DFT results

Formula; Symmetry; expt.; Method; Result
BiSeI; Pmmn; -; r2SCAN+rVV10 with independent particles and r2SCAN+rVV10's gap, at long wavelengths; "long-wavelength birefringence in the independent-particle approximation 1.494; n(0) (IPA) 3.73"
BaAlGeH; P3m1; -; r2SCAN with independent particles and r2SCAN's gap, at long wavelengths; "long-wavelength birefringence in the independent-particle approximation 0.381; n(0) (IPA) 3.55"
Na5MgSnSb; R3m; -; r2SCAN+rVV10 with independent particles and r2SCAN+rVV10's gap, at long wavelengths; "long-wavelength birefringence in the independent-particle approximation 0.257; n(0) (IPA) 3.68"
CsBr2Cl; Pnma; -; r2SCAN+rVV10 with independent particles and HSE06's gap, at long wavelengths; "long-wavelength birefringence in the independent-particle approximation 0.582; n(0) (IPA) 1.97"
HfGeTe4; Cmc21; -; r2SCAN+rVV10 with independent particles and G0W0's gap, at long wavelengths; "long-wavelength birefringence in the independent-particle approximation 0.577; n(0) (IPA) 3.62"
Li11Ta3O9F4; Cm; -; r2SCAN+rVV10 with independent particles and HSE06's gap, at long wavelengths; long-wavelength birefringence in the independent-particle approximation 0.302
BaZnAsH; P3m1; -; r2SCAN with independent particles and r2SCAN's gap, at long wavelengths; "long-wavelength birefringence in the independent-particle approximation 0.393; n(0) (IPA) 3.10"
SnO; Fm-3; SnO (P4/nmm): refractive index = 2.78 (at 589 nm); r2SCAN with independent particles and HSE06's gap, at long wavelengths; "long-wavelength birefringence in the independent-particle approximation 0.000; n(0) (IPA) 1.79"
CaZnTi2O6; P42/nmc; -; r2SCAN with independent particles and HSE06's gap, at long wavelengths; "long-wavelength birefringence in the independent-particle approximation 0.020; n(0) (IPA) 2.29"